Simulation summary

r2SCAN meta-GGA predicts that Ti2AgAu [Pmm2] (spin-paired calculation) has a bulk modulus B0 of 139 GPa.

r2SCAN+U gives thortveitite-type Cd2V2O7 a magnetic moment of 0.00 Bohr magnetons per atom.

DFT (PBE) predicts that Ba2Ni3Sb4 [C2/c] has a formation energy per atom of -0.57 eV/atom.

DFT (PBE) predicts that Na3Cr4O8 [R3m] has a theoretical band gap of 0.10 eV.